Simulation summary

| formula | space group | case | measured | method | remark | result |
|---|---|---|---|---|---|---|
| Pd3W | Pmmn, #59 | - | - | EAM (force field) | - | lowest optical-branch frequency at the BZ center (negative for an imaginary mode) 64.29 cm^-1 |
| Pb5SSe2Te2 | Fmm2, #42 | - | - | r2SCAN meta-GGA | - | computed largest gap near EF 0.779 eV; computed highest occupied to lowest unoccupied eigenvalue gap 0.779 eV |
| PdPtSn | P-62m, #189 | Sn-site Bi (next to 6 Pd and 3 Pt), 1 in 9 | - | r2SCAN+SOC | - | density of states within about 0.4 eV of the Fermi energy 0.244 states/eV per atom |
| Al2InIr4Sn3 | Pm, #6 | - | - | HSE06 hybrid DFT | - | density of states within about 0.4 eV of the Fermi energy 0.249 states/eV per atom; enthalpy of mixing ΔH_mix from the P2/m end members Ir4In3Sn3 and Ir4Al3Sn3 -4.951 meV/atom |
| Nb4RuV | P4/mmm, #123 | Ru-site Pt, 1 in 4 | - | r2SCAN meta-GGA | - | unit-cell edge length a 3.219 Å; cell length c 9.606 Å; mean dopant-site bond length (CN = 8) 2.794 Å; change in average atomic volume 0.665 % |
| N2ScY | P2/m, #10 | N-site C (site 2 of 4), 1 in 12 | - | optB88-vdW | doubtful: it includes the strain energy of another functional's geometry | substitutional energy 3.88 eV |
| 2H-AgAlO2 | - | - | AgAlO2 (β, cristobalite type): band gap 2.83 eV | HSE06 hybrid DFT | - | computed largest gap near EF 2.895 eV; computed highest occupied to lowest unoccupied eigenvalue gap 2.895 eV |
| Al13Co4 | Pnnm, #58 | Al-site Ga (site 8 of 15), 1 in 78 | - | DFT (PBEsol) | - | density of states within about 0.4 eV of the Fermi energy 0.318 states/eV per atom |
| Na3InSb2 | P21/c | - | - | r2SCAN meta-GGA | - | ΔEf -0.53 eV/atom |
| Cu2In4Sr3 | C2/m, #12 | - | - | DFT (PBEsol) | - | Debye temperature from elastic constants 225.0 K |
| tetragonal AgInS2 | - | In-site Na, 1 in 8 | - | mBEEF | doubtful: it includes the strain energy of another functional's geometry | substitutional energy 1.41 eV |
| MoS4W | Cmm2, #35 | two-dimensional (2D) nanosheet, 4 layers | - | DFT-LDA | - | E_vac − E_VBM 5.55 eV |
| Hg4Mg2Se3Te3 | P1, #1 | - | - | r2SCAN50 | - | computed largest gap near EF 2.809 eV; computed highest occupied to lowest unoccupied eigenvalue gap 2.809 eV |
| orthorhombic LaO3Y | - | - | - | DD-RSH-CAM | - | computed largest gap near EF 8.022 eV; computed highest occupied to lowest unoccupied eigenvalue gap 8.022 eV |
| WMo2Se3Te3 | - | neutral Se-on-Te antisite (next to 2 Mo and 1 W) in a sheet, 27-atom cell | - | HSE06 hybrid DFT | doubtful | electron affinity (EA) 3.52 eV |
| BaCa4Te5 | C2/m, #12 | - | - | r2SCAN meta-GGA | - | unit-cell edge length a 15.31 Å; unit-cell edge length b 4.611 Å; cell length c 11.33 Å |
| Lu4SSe3 | Pm-3m, #221 | neutral S-on-Se antisite, 32-atom cell | - | HSE06 hybrid DFT | - | density of states within about 0.4 eV of the Fermi energy 0.411 states/eV per atom |
| Co3Cu4 | Imm2 | (110) surface, 10.1 Å film | - | r2SCAN meta-GGA | - | net magnetization 0.80 μ_B/atom |
| Ag2GaMg6 | P-3m1, #164 | neutral Ag-on-Mg antisite (next to 4 Ag, 3 Ga and 7 Mg), 36-atom cell, from the pure elements | - | HSE06 hybrid DFT | doubtful: it includes the strain energy of another functional's geometry | ΔEf 0.21 eV |
| Pt5Zn6 | Immm, #71 | neutral vacancy on the Zn sublattice (13-fold site), 33-atom cell, Zn-rich | - | r2SCAN meta-GGA | - | ΔEf 1.66 eV |
| Ag2F8GaNi (010) | Cmmm, #65 | 3.7 Å film | - | DFT (PBEsol) | - | net magnetization 0.12 μ_B/atom |
| B4Fe2Mn3W | Amm2, #38 | - | - | TM | - | density of states within about 0.4 eV of the Fermi energy 0.554 states/eV per atom; spin polarization near the Fermi level 10.91 %; largest local spin magnetic moment μ_spin 2.367 μB |
| SrMg2F6 | P-31m | (11-20) surface, 10.5 Å film | - | GAM | doubtful: it includes the strain energy of another functional's geometry | surface energy γ 0.67 J/m2 |
| HfCoAl | P-62m | (10-10) surface, 5.9 Å film | - | r2SCAN meta-GGA | - | work function 3.62 eV |